{"formula": "Y2Cu2In", "sg": "P4/mbm", "xc": "DFT (r2SCAN)", "mass density [g/cc]": 6.61, "cohesive energy (E_coh) [eV per atom]": 4.12, "electronic density of states at the Fermi level N(EF) [per eV per atom]": 0.799}
{"formula": "monoclinic SnBa2S4", "sg": "P21/c", "measured": "density 4.09 g/cm³ (α, monoclinic, directly measured density)", "xc": "DFT (r2SCAN)", "mass density [g/cc]": 4.21, "formation energy with respect to competing phases [meV per atom]": -7, "cohesive energy (E_coh) [eV per atom]": 4.42}
{"formula": "tetragonal RuCaGe", "sg": "P4/nmm", "xc": "DFT (r2SCAN)", "mass density [g/cc]": 5.74, "formation energy with respect to competing phases [meV per atom]": -46, "cohesive energy (E_coh) [eV per atom]": 4.69, "electronic density of states at the Fermi level N(EF) [per eV per atom]": 0.33}
{"formula": "hexagonal Sn3Ta2Ti4C4", "sg": "P63/mmc", "xc": "DFT (r2SCAN)", "mass density [g/cc]": 8.45, "formation energy with respect to competing phases [meV per atom]": 11, "cohesive energy (E_coh) [eV per atom]": 6.49, "electronic density of states at the Fermi level N(EF) [per eV per atom]": 0.41}
{"formula": "cubic Sn3Ni20B6", "sg": "Fm-3m", "xc": "DFT (r2SCAN)", "mass density [g/cc]": 8.95, "formation energy with respect to competing phases [meV per atom]": 11, "cohesive energy (E_coh) [eV per atom]": 5.05, "electronic density of states at the Fermi level N(EF) [per eV per atom]": 0.66}
{"formula": "rhombohedral Zr2TeI2", "sg": "R3m", "xc": "rev-vdW-DF2", "mass density [g/cc]": 6.69, "formation energy with respect to competing phases [meV per atom]": 8, "electronic density of states at the Fermi level N(EF) [per eV per atom]": 0.13}
{"formula": "Ti4Pt2B9", "sg": "P3m1", "xc": "DFT (r2SCAN)", "mass density [g/cc]": 7.91, "formation energy with respect to competing phases [meV per atom]": 67, "cohesive energy (E_coh) [eV per atom]": 6.60, "electronic density of states at the Fermi level N(EF) [per eV per atom]": 0.18}
{"formula": "monoclinic Hf15Sc13Nd2N30", "sg": "C2/m", "xc": "DFT (r2SCAN)", "mass density [g/cc]": 9.29, "formation energy with respect to competing phases [meV per atom]": 31, "electronic density of states at the Fermi level N(EF) [per eV per atom]": 0.22}